| crystal | space group | case | functional | remark | result |
|---|---|---|---|---|---|
| wurtzite AlN co-doped with Zn (8.33% of cation sites) and Zr (8.33% of cation sites) | - | (0001) film at 0% biaxial strain, one quasi-random Al40Zn4Zr4N48 cell, uniform polarization reversal through the layered hexagonal structure | LDA | not checked against measurements | polarization reversal barrier 329.1 meV per formula unit; end-point energy difference of the switching path (final minus initial) at fixed dopant arrangement 0.2 meV per formula unit; half of the polarisation reversal 2P_s along the c-axis 125.8 μC/cm² |
| crystalline ZnSe (F-43m) containing 6.25 Br_Se impurities per hundred Se sites (1.4×10²¹ cm⁻³) | - | periodic array of neutral dopants, at the undoped r2SCAN lattice, no spin-orbit coupling | HSE06 on r2SCAN geometries | not checked against measurements | number of conduction-band electrons per donor 1; calculated undoped band-gap energy E$_{g0}$ 2.377 eV |
| β-silicon nitride | - | pair made of hafnium on the silicon site and an oxygen interstitial defect (Hf$_{Si}$–O$_{i}$), net spin 1 μB at charge -1 and 0 μB at charge -2, in a metastable form at charge -1 | r2SCAN | one charge is never the lowest (negative U); such values missed their lab check | effective phonon energy at charge -1, -1/-2 configuration coordinate 49 meV; relaxation energy in charge state -2, from the equilibrium geometry of charge state -1 0.88 eV; Huang-Rhys parameter for charge state -2, from the relaxed geometry of charge state -1 14; effective phonon energy at charge -2, -1/-2 configuration coordinate 55 meV; emission linewidth at 0 K for electron capture by the -1 charge state 0.60 eV |
| cubic zirconium nitride (ZrN) | Fm$\bar{3}$m, No. 225 | cadmium interstitial defect (Cd$_{i}$) | optB86b-vdW on r2SCAN geometries | not checked against measurements; it pushes an atom of N off its site | dissolution energy of Cd, referenced to bulk Cd 11.43 eV |
| adlayer of vtms on Al/Cu-terminated θ-CuAl2(101) | - | 1.41 nm² cell, vtms: vinyltrimethylsilane, SiC5H12 | rev-vdW-DF2 | not checked against measurements; the surface itself rearranges; a forced packing, past saturation | E$_{ads}$ per adsorbate at 4.3 nm⁻² (average, negative = bound) 0.02 eV |
| clean Ru(0001) | - | band of the antisymmetric C-H stretch of CH2 bonded to C and Zn (mixed with the antisymmetric C-H stretch of CH3 bonded to C; one mode per cell) at the reacting site after the step ZnEt2 → ZnEt* + Et*, 1.0 nm² cell | PBEsol | the product may have lower forms | bond length averaged over the stretching bonds 1.105 Å |
| O-modified monolayer MoS$_{2}$ (8.6 O/nm²) | - | recoil ejection of SO from the surface, kick along the outward normal to the group SO as a whole, which has 2 S-O bonds to the surface and whose S lies 3.25 Å below the highest atom, 1.40 nm² cell at 0 K | r2SCAN | not checked against measurements | energy to remove a neutral SO fragment to infinity without any relaxation 4.57 eV |
| tetragonal hafnium silicate (HfSiO$_{4}$) | I4$_{1}$/amd, No. 141 | antimony on the hafnium site (SbHf), net spin 1 μB at charge 0 and 0 μB at charge -1 | HISS | one charge is never the lowest (negative U); such values missed their lab check | emission linewidth at 0 K for electron capture by the 0 charge state 0.69 eV; free-to-bound emission linewidth at 0 K (hole capture in charge state -1) 0.62 eV |